Crystal & Space group & Method & Remark & Result \\
\hline
cesium rubidium gold iodide (Cs$_{5}$RbAu$_{4}$I$_{2}$) & C2/m & DFT-HSE06 & - & crystallographic density D$_{x}$ 4.637 g cm⁻³; mean distance to the closest neighbouring atom 3.707 Å; a 9.218 Å; unit cell dimension b 16.01 Å; c lattice constant 9.217 Å; β (conventional cell) 109.4 deg \\
lead cadmium tin telluride (Pb$_{2}$CdSn$_{3}$Te$_{6}$) & C2/m & DFT-PBEsol & - & crystallographic density D$_{x}$ 7.314 g cm⁻³; mean distance to the closest neighbouring atom 3.098 Å; a 19.37 Å; unit cell dimension b 4.460 Å; c lattice constant 8.901 Å; β (conventional cell) 103.2 deg \\
Mo$_{4}$ZnGeC$_{2}$ & P$\bar{6}$m2 & DFT-r2SCAN & - & crystallographic density D$_{x}$ 8.565 g cm⁻³; mean distance to the closest neighbouring atom 2.264 Å; a 3.086 Å; c lattice constant 12.83 Å; average of the 3 shortest interatomic distances from the Mo site 2.118 Å \\
Pb$_{2}$Zn$_{2}$S$_{3}$Se & R3m & DFT-r2SCAN & - & crystallographic density D$_{x}$ 5.537 g cm⁻³; mean distance to the closest neighbouring atom 2.526 Å; a 3.984 Å; c lattice constant 47.16 Å; average of the 4 shortest interatomic distances from the Pb site 2.856 Å \\
AgCuBr6 & R-3 & DFT-r2SCAN & doubtful & crystallographic density D$_{x}$ 5.005 g cm⁻³ \\
TiNb intermetallic & Fd$\bar{3}$m & DFT-r2SCAN & - & crystallographic density D$_{x}$ 6.660 g cm⁻³; mean distance to the closest neighbouring atom 2.836 Å; a 6.548 Å; average of the 8 shortest interatomic distances from the Ti site 2.836 Å \\
Zn$_{2}$SnSiO$_{6}$ & R3 & DFT-r2SCAN & - & crystallographic density D$_{x}$ 6.334 g cm⁻³; mean distance to the closest neighbouring atom 1.861 Å; a 5.060 Å; c lattice constant 13.25 Å; average of the 6 shortest interatomic distances from the Sn site 2.067 Å \\
MoCu$_{6}$Zn intermetallic & P4/mmm & DFT-r2SCAN & - & crystallographic density D$_{x}$ 9.120 g cm⁻³; mean distance to the closest neighbouring atom 2.557 Å; a 3.754 Å; c lattice constant 7.012 Å; average of the 12 shortest interatomic distances from the Cu site 2.597 Å \\
titanium iridium rhodium antimonide (Ti$_{2}$IrRhSb$_{2}$) & P$\bar{4}$m2 & DFT-r2SCAN & - & crystallographic density D$_{x}$ 9.172 g cm⁻³; mean distance to the closest neighbouring atom 2.642 Å; mean bond length at the Rh site for 8-fold coordination 2.648 Å; mean bond length at the Ir site for 8-fold coordination 2.655 Å \\
titanium chromium selenide (Ti$_{5}$CrSe$_{6}$) & P$\bar{3}$1m & DFT-PBEsol & - & crystallographic density D$_{x}$ 6.417 g cm⁻³; mean distance to the closest neighbouring atom 2.561 Å; a 5.871 Å; c lattice constant 6.634 Å; mean bond length at the Ti site for 6-fold coordination 2.567 Å; mean bond length at the Cr site for 6-fold coordination 2.557 Å \\
calcium aluminum nitride (Ca$_{3}$AlN) & Pm$\bar{3}$m & DFT-r2SCAN & - & crystallographic density D$_{x}$ 2.284 g cm⁻³; mean distance to the closest neighbouring atom 2.650 Å; a 4.894 Å; average of the 12 shortest interatomic distances from the Al site 3.460 Å \\
GaIn$_{4}$As$_{3}$P$_{2}$ & R3m & DFT-r2SCAN & - & crystallographic density D$_{x}$ 5.157 g cm⁻³; mean distance to the closest neighbouring atom 2.547 Å; a 4.199 Å; c lattice constant 51.61 Å; average of the 4 shortest interatomic distances from the P site 2.546 Å \\
Al3Pt & Pm-3m & DFT-r2SCAN & - & crystallographic density D$_{x}$ 7.732 g cm⁻³; mean distance to the closest neighbouring atom 2.757 Å; a 3.899 Å; average of the 12 shortest interatomic distances from the Al site 2.757 Å \\
calcium zirconium selenide (CaZrSe$_{2}$) & P6$_{3}$/mmc & DFT-r2SCAN & - & crystallographic density D$_{x}$ 5.282 g cm⁻³; mean distance to the closest neighbouring atom 2.818 Å; a 3.814 Å; c lattice constant 14.44 Å; average of the 6 shortest interatomic distances from the Ca site 2.908 Å \\
aluminum indium selenide (Al$_{3}$InSe$_{4}$) & Pm$\bar{3}$m & DFT-r2SCAN & - & crystallographic density D$_{x}$ 4.913 g cm⁻³; mean distance to the closest neighbouring atom 2.786 Å; a 5.571 Å; mean bond length at the In site for 6-fold coordination 2.786 Å; mean bond length at the Al site for 6-fold coordination 2.786 Å \\
Mn2C & I4/mcm & DFT-r2SCAN & - & crystallographic density D$_{x}$ 7.164 g cm⁻³; mean distance to the closest neighbouring atom 2.167 Å; a 5.000 Å; c lattice constant 4.520 Å; average of the 10 shortest interatomic distances from the C site 2.185 Å \\